{"formula": "β-silicon nitride", "case": "P_Si-P_Si pair, spin-polarized, total moment 0 μB at charge state +2 and 1 μB at charge state +1", "xc": "r2SCAN", "remark": "one charge is never the lowest (negative U); the pair isn't bound at some charges; such values missed their lab check", "PL band width W(0 K) for electron capture by the +2 state [eV]": 0.43}
{"formula": "In-Zn-O in the amorphous phase (In:Zn at. ratio 1:3)", "case": "In atom (neighbours O at 2.07, 2.10, 2.17 and 2.21 Å; H at 1.82 Å; nearest metal Zn at 3.13 Å; 1.82 Å from the defect) at an O vacancy holding two H (charge 0; as two H on metals; the missing O was bonded to 1 In and 3 Zn; nearest metals In at 2.0 Å, Zn at 2.1 Å, Zn at 2.1 Å, Zn at 2.3 Å and In at 3.3 Å)", "xc": "LAK on r2SCAN geometries", "remark": "such values missed their lab check, which had only other elements; a learned potential made the glass; the sign means little, as η is near 1", "QCC C_Q for In-115 [MHz]": -177, "electric field gradient asymmetry parameter": 0.99}
{"formula": "AlP (F-43m) with C on 6.25% of the P sites (1.5×10²¹ cm⁻³)", "case": "periodic array of neutral dopants, at the undoped r2SCAN lattice, no spin-orbit coupling", "xc": "r2SCAN", "remark": "not checked against measurements", "E_F depth below E_V (undoped host in the RBA, same hole density p) [eV]": 0.207, "DOS at the Fermi level in the rigid-band approximation (undoped host, same hole density) [per eV per cm³]": 1.1e+22}
{"formula": "yttrium in place of an titanium atom in amorphous Ti42Si8N50", "case": "avg. over sites", "xc": "r2SCAN", "remark": "not checked against measurements; a learned potential made the glass; some hops differ from the host atom's; other atoms move most in some hops; sites were chosen for an easy hop of the host's atom", "vacancy-hop activation energy relative to Ti self-diffusion (migration barrier difference minus binding energy) [eV]": -0.74}